First-principles data

| formula | symmetry | case | method | cell volume per atom [A^3/atom] |
|---|---|---|---|---|
| HfCuGaAl | Pmmm | - | r2SCAN | 16 |
| Sr5MgO6 | C2/m | (100) plane strained biaxially by +1% | PET-MAD-S 1.6+D3(BJ) (machine-learned potential) | 16 |